Crystal; Space group; System; Functional; Result
Pt2AgAu; P2/m; +1% biaxial strain in the (001) plane; r²SCAN; "longest Ag–X distance (X = first-shell neighbor) 2.866 Å; εzz (z normal to the (001) plane) -0.996 %"
Zr₂Co₂Ag; Immm, #71; -0.75% equibiaxial strain in (001); r²SCAN; "longest Ag–X distance (X = first-shell neighbor) 2.611 Å; εzz (z normal to the (001) plane) 0.762 %"
BaAgZn₂Ga; Imm2, #44; -; r²SCAN; longest Ag–X distance (X = first-shell neighbor) 2.670 Å
Ag₂ZnSiS₄; Pc, #7; -1.5% equibiaxial strain in (010); r²SCAN; "longest Ag–X distance (X = first-shell neighbor) 2.565 Å; εzz (z normal to the (010) plane) 1.750 %"
Au₃Ag₂; C2/m, #12; -1.2% equibiaxial strain in (001); r²SCAN; "longest Ag–X distance (X = first-shell neighbor) 2.949 Å; εzz (z normal to the (001) plane) 1.867 %"
Ag₃Sb; Pmmn, #59; +0.75% equibiaxial strain in (010); r²SCAN; "longest Ag–X distance (X = first-shell neighbor) 3.158 Å; εzz (z normal to the (010) plane) -0.828 %"
AuAgIn₃Sn; Pmm2, #25; pressurized to 4.5 GPa; r²SCAN; "longest Ag–X distance (X = first-shell neighbor) 2.820 Å; ΔV/V -5.814 %"
MgAg₂Al₂; C2/m, #12; pressurized to 3 GPa; r²SCAN; "longest Ag–X distance (X = first-shell neighbor) 3.004 Å; ΔV/V -3.370 %"
Sr₆Ag₃AlSn₂; C2, #5; uniaxial strain ε = -1% along [001]; PBEsol; "longest Ag–X distance (X = first-shell neighbor) 2.932 Å; average transverse strain 0.242 %"
Ag₂HgGeSe₃Te; Cm, #8; pressurized to 4 GPa; r²SCAN; "longest Ag–X distance (X = first-shell neighbor) 2.820 Å; ΔV/V -9.163 %"
Nb6Cu3Ag; Amm2; -0.75% biaxial strain in the (010) plane; r²SCAN; "longest Ag–X distance (X = first-shell neighbor) 3.314 Å; εzz (z normal to the (010) plane) 0.629 %"
Ag2HgGeSSe3; Cm; +0.5% biaxial strain in the (001) plane; r²SCAN; "longest Ag–X distance (X = first-shell neighbor) 2.678 Å; εzz (z normal to the (001) plane) -0.689 %"